First-principles data

Formula; Space group; Case; Theory; Remark; Result
HfZrO4; Pc; N on O's site next to Y on Zr's site, polar orthorhombic phase, Hf and Zr in alternate (001) planes, charge +1, spin 1/2, on the O site with 2 Hf and 1 Zr at a mean 2.11 Å, about C1 symmetry, nucleus: Y with 7 O at 2.15 to 3.02 Å and 1 N at 2.62 Å, part of the defect, 2.62 Å from the atom with the most spin; HSE06; -; "net spin on the atom (in its Voronoi cell) 0.022 electrons; net s spin on the atom (in its PAW sphere) 0.003 electrons; net p spin on the atom (in its PAW sphere) 0.014 electrons; net d spin on the atom (in its PAW sphere) 0.015 electrons; net f spin on the atom (in its PAW sphere) 0.003 electrons"
gaseous SeH(OiPr); -; name: hydrido(isopropoxo)selenium; binary-encounter-Bethe (BEB) theory on G0W0 levels//ωB97X-D3(BJ); not checked against measurements; "total electron-impact ionization cross section at 70 eV 15.0 Å²; total electron-impact ionization cross section at 100 eV 14.6 Å²; total electron-impact ionization cross section at 200 eV 11.5 Å²; total electron-impact ionization cross section at 500 eV 6.67 Å²; total electron-impact ionization cross section at 1000 eV 4.03 Å²"
Si-site vacancy in the interface region of SiO2 on a 4H-SiC(1-100) substrate; -; in 4H-SiC, 3.8 Å from interface 2, site coordinated by 4 C; HSE06; "one site in one model; the defect moves or rebonds away from this site; this method missed its lab check"; isotropic C-13 hyperfine coupling of the atom with the most spin (charge state +1) 115.3 MHz
elementary step *SiCl4 → *SiCl3 + *Cl on Si-terminated C54-TiSi2(111) in the presence of 1.7 preadsorbed C6H6 per nm²; -; in-plane cell area 1.82 nm²; harmonic transition-state theory on optB88-vdW//rev-vdW-DF2; "the same calculation in rev-vdW-DF2 missed its lab check on clean surfaces' barriers; may be too fast, as any rise to the separated fragments isn't counted"; "log10 of the forward rate constant in s⁻¹ (200 °C) 6.5; log10 of the forward rate constant in s⁻¹ (300 °C) 7.5; log10 of the forward rate constant in s⁻¹ (400 °C) 8.3; log10 of the reaction probability per collision from the gas (300 °C, if the layer doesn't block it) -2.5"